Computed values

SiON wet-etch step in which H3PO4 cleaves the Si-O bond of the model cluster Si(OSiH3)2(NH2)-OSiH3 in water, 3 extra explicit H2O, [etchant] = 1 M, associative pathway by ωB97M-V/SMD//B3LYP-D4 (remark: this method missed its lab check) -> ΔE_elec of the intermediate (adduct) vs. separated reactants -103.1 kJ mol⁻¹